Computed values

* Li3Sn (R-3m): DFT (r2SCAN) formation enthalpy -0.38 eV atom⁻¹
* Al3BS6 (P1): DFT (r2SCAN) formation enthalpy -0.99 eV atom⁻¹